DFT results

At the DFT (LDA) level, orthorhombic Ag3Co3Ni2 [Cmmm, No. 65] shows a ΔHf of 0.39 eV per atom.
According to MACE-MPA-0 (machine-learned potential), Si2GeO6 [Ima2] has a ΔHf of -2.57 eV per atom.
At the hybrid DFT (HSE06) level, tetragonal FeNiPdPt [I-4m2, No. 119] (remark: doubtful: it includes the strain energy of another functional's geometry) shows a ΔHf of -0.39 eV per atom.
According to DFT (r2SCAN), hexagonal La3Pt2RhSn3 [P-62m, No. 189] has a ΔHf of -1.13 eV per atom.
According to DFT (r2SCAN), orthorhombic Cd3Ga2InZr10 [Fmm2, No. 42] has a ΔHf of -0.28 eV per atom.
According to r2SCAN+rVV10, monoclinic ordered Bi2Te0.5Se2.5 [Cm, No. 8] (remark: doubtful: it includes the strain energy of another functional's geometry) has a ΔHf of -0.39 eV per atom.
According to PET-OMat-S (machine-learned potential), tetragonal CoFe3Ti6Zn2 [I4mm, No. 107] has a ΔHf of -0.33 eV per atom.
According to SevenNet-l3i5 (machine-learned potential), monoclinic Ba3Ga3Mn3PdPt2 [Cm, No. 8] has a ΔHf of -0.46 eV per atom.
As measured, Al5Co2 (P63/mmc) has a formation enthalpy of -70 kcal/mol (hexagonal). According to OFR2, hexagonal Al5Co2 [P6_3/mmc, No. 194] (remark: doubtful: it includes the strain energy of another functional's geometry) has a ΔHf of -0.46 eV per atom.
According to DFT (PBEsol), triclinic Ir2RhS8 [P-1, No. 2] has a ΔHf of -0.47 eV per atom.
At the DFT (PBEsol) level, tetragonal Al5Ni4Ti [P4/mmm, No. 123] shows a ΔHf of -0.63 eV per atom.
According to DFT (r2SCAN), orthorhombic F6Pb2Sr [Immm, No. 71] has a ΔHf of -3.12 eV per atom.
At the DFT (PBEsol) level, Ca2MgAu [P4/mmm] shows a ΔHf of -0.43 eV per atom.
According to DFT (PBEsol), Rb4HfTe4 [I-42m] has a ΔHf of -0.98 eV per atom.
According to r2SCAN+rVV10+SOC, orthorhombic Ca2GeS4 [Fddd, No. 70] (remark: doubtful: it includes the strain energy of another functional's geometry) has a ΔHf of -1.62 eV per atom.
According to DFT (LDA), Bi3SbAs4Se4 [Cm] (remark: doubtful: it includes the strain energy of another functional's geometry) has a ΔHf of -0.11 eV per atom.
At the rVV10 level, monoclinic Ca2CdI6 [C2/m, No. 12] shows a ΔHf of -1.63 eV per atom.
At the PET-MAD-S 1.6 (machine-learned potential) level, tetragonal ordered Cd0.5Zn0.5SnAs2 [I-4, No. 82] shows a ΔHf of -0.22 eV per atom.
At the rMS-RPBEl level, BaPtAl2 [Cmcm] (remark: doubtful: it includes the strain energy of another functional's geometry) shows a ΔHf of -0.77 eV per atom.
At the MACE-MPA-0 (machine-learned potential) level, trigonal AlO6RuSr [P312, No. 149] shows a ΔHf of -2.02 eV per atom.
According to DFT (PBEsol), La4IrRh3Au2 [Cm] has a ΔHf of -0.67 eV per atom.
According to MACE-MPA-0 (machine-learned potential), triclinic HgS2Sn [P-1, No. 2] has a ΔHf of -0.23 eV per atom.
As measured, CdI2 (CdI2 type, P-3m1) has a formation enthalpy of -48 kcal/mol, or -0.694 eV/atom (298 K). According to r2SCAN+D3(BJ), 12H-CdI2 [P-3m1] has a ΔHf of -0.95 eV per atom.
At the hybrid DFT (HSE06) level, monoclinic AgBaBiTe3 [P2_1/m, No. 11] shows a ΔHf of -0.84 eV per atom.
At the DFT (r2SCAN) level, MnCr2O8 [P-3] (remark: doubtful: it includes the strain energy of another functional's geometry) shows a ΔHf of -1.73 eV per atom.
At the r2SCAN+D3(BJ)+SOC level, tetragonal SeTa2 [P4/nmm, No. 129] (remark: doubtful: it includes the strain energy of another functional's geometry) shows a ΔHf of -0.54 eV per atom.
At the DFT (r2SCAN) level, Ti4Cu5Ag7 [P-43m] shows a ΔHf of 0.13 eV per atom.
At the hybrid DFT (HSE06) level, triclinic As3Cu4N5P4 [P1, No. 1] (remark: doubtful: it includes the strain energy of another functional's geometry) shows a ΔHf of 0.00 eV per atom.
According to MACE-MPA-0+D3(BJ) (machine-learned potential), orthorhombic AgO7Se2Ta [Cmcm, No. 63] has a ΔHf of -1.53 eV per atom.
At the r2SCAN+D3(BJ) level, a 2D sheet of monoclinic ordered PtSe1.8Te0.2 [Cm, No. 8] (1L) shows a ΔHf of -0.33 eV per atom.
According to DFT (PBEsol), Ta4V2MnCo5 [Amm2] has a ΔHf of -0.30 eV per atom.
At the PET-OMAD-S (machine-learned potential) level, Ta8Ir [I4/mmm] shows a ΔHf of -0.18 eV per atom.